Simulation summary

PET-OMat-S (machine-learned potential) gives Hf2Fe2Cu (C2/c) a θD from elastic constants of 268.1 K. N12 gives calcium aluminum gallium oxide (Ca4AlGa3O10) (C2) a me* of 0.40 m0. HSE06 gives a Cd-on-Ga substitution (Cd_Ga) in intermetallic Y5Ru2Ga (Fmmm) (1 in every 4 substituted) a substitution energy E_sub of 0.51 eV. HISS gives Nb substituting for Ti (next to 8 Ti and 4 Zn) in Ti4AuZn (P4/mmm) (1 in 16) a mean density of states in a window of roughly ±0.4 eV centred on EF of 0.437 states/eV per atom. r2SCAN gives a (110)-oriented surface of nickel boride (Ni2B) (Fm-3m) (8.5 Å thick film) a mean nearest-neighbor separation of 2.045 Å, a distance between the top and bottom atomic planes of the slab of 6.723 Å and a shortest nearest-neighbor distance of 2.019 Å. HSE06 predicts that neutral H at an interstitial site (H_i) in TlCdSbCl6 (P312) (27-atom host supercell) has a theoretical E_LUMO − E_HOMO of 2.005 eV, a net magnetic moment of the simulation cell (spin only) of 1 Bohr magnetons and a maximum local spin moment of 0.595 Bohr magnetons. r2SCAN gives a Pb-on-Sn substitution (Pb_Sn) (site 1 of 2) in beryllium zinc tin arsenide (BeZnSn2As4) (I-4) (1 in every 10 substituted) a lattice parameter a of 5.740 Å, a c-axis lattice parameter of 11.57 Å, a ⟨dNN⟩ (dopant site, 4-fold coordination) of 2.712 Å and a change in average atomic volume of 0.506 %. r2SCAN gives V substituting for Mn in MnCoPd3Ni3 (P4mm) (1 in 4) (remark: doubtful) a mean density of states in a window of roughly ±0.4 eV centred on EF of 0.807 states/eV per atom, a near-EF spin polarization of -51.82 %, a net magnetic moment of the simulation cell (spin only) of 29.89 Bohr magnetons and a maximum local spin moment of 3.883 Bohr magnetons. LDA predicts that K2NaTiOF5 (I4mm) has a theoretical max. energy gap near EF of 4.101 eV and a theoretical E_LUMO − E_HOMO of 4.101 eV. HSE06 gives intermetallic Ni7Zn3 (C2/m) a theoretical band gap of 0.00 eV. r2SCAN+rVV10 predicts that a (10-11)-oriented surface of cobalt germanide (Co5Ge3) (P6_3/mcm) (9.3 Å thick film) has a magnetic moment per atom of 0.79 Bohr magnetons per atom. HSE06 predicts that a W-on-Ge substitution (W_Ge) in pyrochlore In2Ge2O7 (1 in every 8 substituted) (remark: doubtful: the moment doesn't fit the electron count, so bands are partly filled on this k-mesh) has a theoretical max. energy gap near EF of 2.182 eV, a theoretical E_LUMO − E_HOMO of 0.000 eV, a net magnetic moment of the simulation cell (spin only) of 1.5 Bohr magnetons and a maximum local spin moment of 0.693 Bohr magnetons. When undoped In2Ge2O7 (C2/m) is measured, the band gap is 4.43 eV.